Simulation summary

CdCoH6K [P312] by DFT (r2SCAN) → nearest neighbours (Co–H) 1.54 Å, nearest neighbours (Cd–H) 2.04 Å, nearest neighbours (K–H) 2.55 Å
GeLa2Pd6 [R-3m] by DFT (r2SCAN) → interband ε2 (3 eV) 14, interband ε2 (5 eV) 9.4
Ag2S2Se2SnSr [C2] by r²SCAN+rVV10 → electron density of states mass 0.28 m_e, effective density of conduction states at 300 K 3.8e+18 per cm³, distance to the next conduction band 1.34 eV, hole mass 0.41 m_e, hole density of states mass 0.45 m_e, effective density of valence states at 300 K 7.5e+18 per cm³
Ba2Ag4ZnIn3 [P-4m2] by DFT (r2SCAN) → unscreened plasma energy of free electrons 4.21 eV, least unscreened plasma energy over polarisations 3.77 eV, lowest plasmon 8.97 eV, plasmonic quality −ε1/ε2 at 633 nm 0.76, sunlight absorbed by an opaque piece 32 %, daylight through a 10 nm film 33 %